Calculated properties

We ran hybrid DFT (HSE06) on ZnNiCaSi₂ (space group I4̄m2, tetragonal) and found that its elastic constant C33 is 196.3 GPa, its elastic constant C44 is 66.49 GPa, its Poisson's ratio (Hill average) is 0.245, its longitudinal speed of sound in a polycrystal is 6.265 km/s, its transverse speed of sound in a polycrystal is 3.640 km/s and its elastic Debye temperature is 474.3 K.